Computed values

We ran HSEsol on ordered Cd0.8Hg0.2Se (100) (I-4m2, #119) (6.5 Å thick film) and found that its electron affinity is 4.1 eV.
When S_Te[0] (site 4 of 4) in a sheet of Ga6SSeTe4 (60-atom host supercell) is calculated with r2SCAN+D4 (remark: doubtful), the electron affinity is 3.7 eV.
We ran HSE06@PBE on a sheet of Sn2SSe (Pmc21) (2 layers) (remark: doubtful) and found that its electron affinity is 3.3 eV.
When GeN2Zn (110) (I-42d, #122) (8.0 Å thick film) is calculated with SOGGA, the electron affinity is 4.4 eV.
We ran optB88-vdW on the (11-20) surface of SrGeF6 (R-3m) (10.7 Å film) and found that its electron affinity is 4.2 eV.
When a two-dimensional structure of MgO2Sn (Pmm2, #25) (1L) is calculated with r2SCAN meta-GGA (remark: doubtful), the electron affinity is 1.9 eV.
We ran vdW-DF2 on Ge2Se2SnTe (010) (Cmc21, #36) (9.1 Å thick film) and found that its electron affinity is 4.1 eV.
We ran TM on Pb3S4Sn (10-10) (R-3m, #166) (6.0 Å thick film) and found that its electron affinity is 4.2 eV.
We ran DFT (PBEsol) on the (101) surface of Cu2ZnCl4 (I-42m) (9.5 Å film) and found that its electron affinity is 3.9 eV.
When AuCs3Ge4 (100) (Pmmn, #59) (10.7 Å thick film) is calculated with DFT (PBEsol), the electron affinity is 2.4 eV.
We ran DFT-LDA on BrCl2Cs3 (11-20) (P-3m1, #164) (12.4 Å thick film) and found that its electron affinity is 1.8 eV.
When the (010) surface of YNbO4 (P2/c) (16.2 Å film) is calculated with HSE06 hybrid DFT, the electron affinity is 3.4 eV.